First-principles data

Q: What does MACE-MPA-0 (machine-learned potential) give for Ga1 Na1 O4 Pb1 in I-4?
A: The VRH shear modulus G is 17.99 GPa, the Young's modulus (Voigt–Reuss–Hill average) is 47.50 GPa, the elastic constant C11 is 70.55 GPa, the elastic constant C12 is 33.11 GPa, the elastic constant C13 is 36.28 GPa and the elastic constant C33 is 49.55 GPa.